Computed values

When KAlSTe (Pmm2) is calculated with PBEsol, the average volume per atom is 31.5 Å3/atom. When Pb1 Se2 Zn1 (P-6m2) is calculated with PBEsol (remark: doubtful: the gap is so narrow that the bands may be inverted), the effective mass of electrons is 0.11 m0. We ran PBE+D3+SOC on AgCu5I6 (Pm) (+1.5% uniaxial strain along [010], other dimensions held) and found that its effective mass of electrons is 0.16 m0. When LaLuO3 (P3m1) is calculated with MACE-MPA-0 (machine-learned potential), the elastic stiffness coefficient c11 is 169.4 GPa, the elastic stiffness coefficient c12 is 150.2 GPa, the elastic stiffness coefficient c13 is 74.90 GPa, the elastic stiffness coefficient c33 is 147.3 GPa and the elastic stiffness coefficient c44 is 49.56 GPa.